Simulation summary

According to PET-OMat-S (machine-learned potential), Ti2CN (space group P3m1) (+2.4% uniaxial strain along [0001]) has a volume of 10.0 Å³ per atom.
At the PBEsol level, GeO<sub>4</sub>Ti (space group Cmmm, #65) shows a volume of 9.9 Å³ per atom.
According to PBE+U, Al<sub>2</sub>NbO<sub>6</sub>Sr (space group I-42m, #121) has a N(E) within ~0.2 eV of E<sub>F</sub> of 0.487 states/eV per atom.
According to PBE, O<sub>6</sub>SnSr<sub>2</sub>Zr (space group I4/m, #87) (biaxially strained by -1% in the (110) plane) (remark: doubtful) has an electron effective mass of 0.48 mₑ.
At the PBE+D3(BJ) level, cubic perovskite CsF<sub>3</sub>Pb (biaxially strained by +1.5% in the (001) plane) shows an E(ε) − E(0) of 2.241 meV per atom and a mean biaxial stress (tension positive) of 1.320 GPa.
At the PBE level, Co<sub>9</sub>LaP<sub>4</sub> (space group I4/mcm, #140) shows a formation enthalpy of -0.47 eV atom⁻¹.
At the EAM (force field) level, Fe4PtPdNi2 (space group Pmm2) (-3% biaxial strain in the (100) plane) shows a volume of 11.9 Å³ per atom.
At the PBEsol level, HfO<sub>6</sub>Pb<sub>2</sub>Ru (space group Fm-3m, #225) (uniaxially strained by +2.25% along [110]) shows a volume of 13.0 Å³ per atom.
According to WC, ordered Cd<sub>0.5</sub>Zn<sub>0.5</sub>O (space group P3m1, #156) (uniaxially strained by -3% along [0001]) has a volume of 13.9 Å³ per atom.
According to MACE-MPA-0 (machine-learned potential), CdMnTe2 (space group Cm) has a volume of 34.9 Å³ per atom.
At the GFN1-xTB (tight binding) level, ordered Si<sub>0.5</sub>Sn<sub>0.5</sub> (space group Imm2, #44) shows a volume of 27.2 Å³ per atom.
At the PBE level, NiPdSi<sub>2</sub> (space group Pmn2<sub>1</sub>, #31) shows a crystallographic density D<sub>x</sub> of 6.701 g/cm3, a nearest-neighbor distance averaged over all atoms of 2.358 Å, a unit-cell parameter a of 3.409 Å, a unit-cell parameter b of 5.433 Å, a c-axis lattice parameter of 5.921 Å and a ⟨d⟩ from the Ni site to its 10 NNs of 2.590 Å.
At the PBEsol level, LiNbO<sub>3</sub> (space group C2/m, #12) (uniaxially strained by +0.5% along [010]) (remark: doubtful) shows an electron effective mass of 4.49 mₑ.
At the MACE-MPA-0 (machine-learned potential) level, AuB<sub>2</sub>C<sub>2</sub>Li (space group P-3m1, #164) (remark: doubtful: it relaxed to a cell whose proportions differ from the given one's by over 8%) shows a volume of 13.9 Å³ per atom.
According to PBEsol, a 2D sheet of ordered InSbS<sub>1.5</sub>Te<sub>1.5</sub> has an ionisation energy of 4.97 eV.
When PbSe (Fm-3m) is measured, the bulk modulus is 54 GPa (cubic, from single-crystal elastic constants). According to rev-vdW-DF2, B1 PbSe has a compression modulus of 50 GPa.
According to PBE, As<sub>2</sub>CaSi<sub>2</sub>Zr (space group Imm2, #44) has a volume of 20.8 Å³ per atom.
According to LDA, ordered InP<sub>0.5</sub>As<sub>0.5</sub> (space group P-4m2, #115) (biaxially strained by +1.6% in the (110) plane) (remark: without LO-TO splitting) has an ω<sub>max</sub>(Γ) of 300 cm^-1.
At the PBEsol level, C<sub>3</sub>GeSi<sub>3</sub>Sn (space group P3m1, #156) (biaxially strained by +1.5% in the (0001) plane) shows a volume of 14.2 Å³ per atom.
According to PBE, As<sub>4</sub>Cu<sub>7</sub>V (space group C2/c, #15) has a calculated lowest unoccupied minus highest occupied band energy on the Brillouin-zone sampling grid (can exceed the band gap, 0 if smaller than 0.1 eV) of 0.00 eV.
According to MACE-MPA-0+D3(BJ) (machine-learned potential), ordered Cd<sub>0.5</sub>Zn<sub>0.5</sub>S (space group P6<sub>3</sub>mc, #186) (biaxially strained by +1% in the (10-10) plane) has an E(ε) − E(0) of 1.435 meV per atom and a mean biaxial stress (tension positive) of 1.027 GPa.
According to MACE-MPA-0 (machine-learned potential), Lu<sub>2</sub>O<sub>7</sub>Zr<sub>2</sub> pyrochlore has a Hill-averaged shear modulus G<sub>H</sub> of 87.05 GPa, a Young's modulus E in the Hill approximation of 222.3 GPa, a c<sub>11</sub> of 314.9 GPa, a c<sub>12</sub> of 91.57 GPa, a c<sub>44</sub> of 73.64 GPa and a ν (Hill average) of 0.277.
According to LAK, MnSe<sub>2</sub> (space group Pa-3, #205) has a calculated VBM–CBM gap of 0.72 eV.
According to PBEsol, AgLaO<sub>8</sub>W<sub>2</sub> (space group C2/m, #12) (ε<sub>biax</sub> = -3% in the (001) plane, all other strains zero) has an E(ε) − E(0) of 17.55 meV per atom and a mean biaxial stress (tension positive) of -6.877 GPa.